formula; method; remark; bond dissociation energy at 0 K [eV]
the gas-phase dissociation AuMe(NH3) → AuMe + NH3; CCSD(T)//ωB97X-D3(BJ); not checked against measurements; 1.23
gas-phase dissociation BMe2(CH2tBu) → BMe2 + CH2tBu; PBE0-D3(BJ)//ωB97X-D3(BJ); not checked against measurements; 4.08